| compound | symmetry | functional | formation energy from the elements [eV per atom] |
|---|---|---|---|
| hexagonal TlCuI₃ | P6₃/mmc, hexagonal | SevenNet-l3i5 (machine-learned potential) | -0.36 |